First-principles data

Task: estimate the HSE06 hybrid DFT result for interstitial P in BiSbTe3 (space group P2/m) (an ordered alloy).
Answer: distance from the P atom to its nearest neighbour, Te (charge +3) 2.51 Å and distance from the P atom to its nearest neighbour, Te (charge -1) 2.46 Å